formula & space group & case & theory & remark & result \\
\hline
Cs$_{2}$Ca$_{2}$H$_{2}$ClF$_{3}$ & Fmmm & - & PET-MAD-S 1.6 (machine-learned potential) & - & shear modulus (VRH average) 24.47 GPa; VRH-averaged elastic modulus E 59.89 GPa; highest zone-center phonon frequency of the computed cell 991.0 1/cm; Poisson's ratio (Voigt–Reuss–Hill average) 0.224; polycrystalline longitudinal sound velocity 4.467 km/s; v$_{t}$ (polycrystal) 2.666 km/s \\
SrCa3Rh & R-3m & Cd substituting for Ca, 1 in 21 & DFT (PBEsol) & - & density of states within about 0.4 eV of the Fermi energy 0.752 states/eV per atom \\
HfZr$_{3}$N$_{2}$ & P-3m1 & - & SOGGA & - & density of states within about 0.4 eV of the Fermi energy 0.746 states/eV per atom \\
CoCu$_{2}$Al$_{8}$(0 0 1) slab & C2/m & 14.9 Å film & MS-B86bl & doubtful: it includes the strain energy of another functional's geometry & surface energy γ 1.16 J m⁻² \\